First-principles data

[rev-vdW-DF2] fragmentation of surface-bound Al(Me-amd)Cl into AlCl and Me-amd adsorbates on the aluminum/cobalt-terminated (110) face of CoAl, Me-amd: N,N'-dimethylacetamidinate: stretched Al-N bond length in the TS geometry (bond breaking) = 2.66 angstrom, ν_imag of the transition state (magnitude, slab frozen) = 57 cm⁻¹, net charge on the adsorbate at the saddle point (Bader partitioning) = 0.03 e, zero-point vibrational energy correction to the forward reaction barrier = 0.00 eV
[rev-vdW-DF2] the reaction Al(N(CH3)2)2Cl* → Al(N(CH3)2)Cl* + N(CH3)2* on Al/Sc-terminated Al3Sc(111): stretched Al-N bond length in the TS geometry (bond breaking) = 2.82 angstrom, ν_imag of the transition state (magnitude, slab frozen) = 79 cm⁻¹, net charge on the adsorbate at the saddle point (Bader partitioning) = -1.34 e, zero-point vibrational energy correction to the forward reaction barrier = -0.07 eV
[rev-vdW-DF2] the reaction Al(N(CH3)2)3F* → Al(N(CH3)2)2F* + N(CH3)2* on Al-terminated RuAl(100): stretched Al-N bond length in the TS geometry (bond breaking) = 2.81 angstrom, ν_imag of the transition state (magnitude, slab frozen) = 53 cm⁻¹, net charge on the adsorbate at the saddle point (Bader partitioning) = -1.47 e, zero-point vibrational energy correction to the forward reaction barrier = -0.07 eV
[rev-vdW-DF2] formation of surface-bound Al(N(CH3)2)Cl and N(CH3)2 species from adsorbed Al(N(CH3)2)2Cl on the (110) face of IrAl terminated by aluminum and iridium: stretched Al-N bond length in the TS geometry (bond breaking) = 3.03 angstrom, ν_imag of the transition state (magnitude, slab frozen) = 143 cm⁻¹, net charge on the adsorbate at the saddle point (Bader partitioning) = -0.19 e, zero-point vibrational energy correction to the forward reaction barrier = -0.06 eV
[rev-vdW-DF2] reaction Al(Me-amd)Cl2* → AlCl2* + Me-amd* on Al-terminated θ-CuAl2(001), Me-amd: N,N'-dimethylacetamidinate: stretched Al-N bond length in the TS geometry (bond breaking) = 2.93 angstrom, ν_imag of the transition state (magnitude, slab frozen) = 63 cm⁻¹, net charge on the adsorbate at the saddle point (Bader partitioning) = -1.63 e, zero-point vibrational energy correction to the forward reaction barrier = 0.01 eV
[rev-vdW-DF2] the reaction Al(N(CH3)2)Cl2* → AlCl2* + N(CH3)2* on Al-terminated Al3Ta(110): stretched Al-N bond length in the TS geometry (bond breaking) = 2.94 angstrom, ν_imag of the transition state (magnitude, slab frozen) = 177 cm⁻¹, net charge on the adsorbate at the saddle point (Bader partitioning) = -1.19 e, zero-point vibrational energy correction to the forward reaction barrier = -0.05 eV
[rev-vdW-DF2] transfer of N(CH3)2 from adsorbed Al(N(CH3)2)Cl to the Al-terminated γ-TiAl(110) surface to leave adsorbed AlCl: stretched Al-N bond length in the TS geometry (bond breaking) = 3.37 angstrom, ν_imag of the transition state (magnitude, slab frozen) = 70 cm⁻¹, net charge on the adsorbate at the saddle point (Bader partitioning) = -1.11 e, zero-point vibrational energy correction to the forward reaction barrier = -0.04 eV
[rev-vdW-DF2] reaction AlH3(N(CH3)3)* → AlH3* + N(CH3)3* on Al/Ni-terminated NiAl(110) precovered with 2.4 acac per nm², 1.64 nm² cell, acac: acetylacetonate: stretched Al-N bond length in the TS geometry (bond breaking) = 2.74 angstrom, ν_imag of the transition state (magnitude, slab frozen) = 77 cm⁻¹, net charge on the adsorbate at the saddle point (Bader partitioning) = 0.55 e, zero-point vibrational energy correction to the forward reaction barrier = -0.09 eV